First-principles data

Within DD-PBE0 on HSE06 geometries, Hᵢ–O_{C} in 4H-SiC (4H polytype, charge 0, spin 1/2, on the quasi-cubic site of C, about C1 symmetry, nucleus: Si with 1 H at 1.55 Å and 3 C at 1.86 to 1.90 Å, 3.29 Å from the atom with the most spin) (remark: this charge is never the stable one; the isotropic part lacks core polarization) is found to have a ²⁹Si isotropic hyperfine coupling constant of -230 MHz and an axial spin-dipolar term b of the ²⁹Si A-tensor (A∥ = a_iso + 2b) of -22.2 MHz. Within PBEsol on HSE06 geometries, V_{Si}–V_{Si} in diamond cubic Si (charge +1, spin 1/2, about C2h symmetry, nucleus: Si with 4 Si at 2.36 Å, 5.88 Å from the atom with the most spin, mean of 2 alike) (remark: the ground state is unsure; not the lowest state that a search found; the isotropic part lacks core polarization) is found to have a ²⁹Si isotropic hyperfine coupling constant of -10.4 MHz and an axial spin-dipolar term b of the ²⁹Si A-tensor (A∥ = a_iso + 2b) of -0.75 MHz. Within PBEsol on HSE06 geometries, the V_{Ge} defect in zinc-blende Si₀.₅Ge₀.₅ (F4̄3m, no. 216) (an ordered alloy, charge -1, spin 1/2, about Cs symmetry, nucleus: Si with 4 Ge at 2.40 to 2.43 Å, 7.52 Å from the atom with the most spin) (remark: a lower, rearranged state exists; the state is in doubt; the ground state is unsure; the isotropic part lacks core polarization) is found to have a ²⁹Si isotropic hyperfine coupling constant of -18.1 MHz and an axial spin-dipolar term b of the ²⁹Si A-tensor (A∥ = a_iso + 2b) of -3.84 MHz. Mg on Si's site in α-quartz SiO2 (P3221) (charge -1, spin 1/2, about C1 symmetry, nucleus: Si with 4 O at 1.60 to 1.62 Å, 3.5 Å from the atom with the most spin) was studied in r2SCAN on HSE06 geometries (remark: HSE06, which gave the structure, may spread the hole too far; the isotropic part lacks core polarization), where its ²⁹Si isotropic hyperfine coupling constant equals 2.12 MHz and its axial spin-dipolar term b of the ²⁹Si A-tensor (A∥ = a_iso + 2b) equals -0.34 MHz. Within HSE06, As on Si's site in β-Si3N4 (P63/m) (charge -2, spin 1/2, about C1 symmetry, nucleus: Si with 4 N at 1.71 to 1.77 Å, 3.11 Å from the atom with the most spin) (remark: this charge is never the stable one; the isotropic part lacks core polarization) is found to have a ²⁹Si isotropic hyperfine coupling constant of -16.2 MHz and an axial spin-dipolar term b of the ²⁹Si A-tensor (A∥ = a_iso + 2b) of -1.04 MHz. The C_{N} defect in sinoite (Si₂N₂O) (charge 0, spin 1/2, about C1 symmetry, nucleus: Si with 1 O at 1.62 Å and 3 N at 1.71 to 1.73 Å, 4.42 Å from the atom with the most spin) was studied in DD-PBE0 on HSE06 geometries (remark: the isotropic part lacks core polarization), where its ²⁹Si isotropic hyperfine coupling constant equals -5.18 MHz and its axial spin-dipolar term b of the ²⁹Si A-tensor (A∥ = a_iso + 2b) equals -0.56 MHz.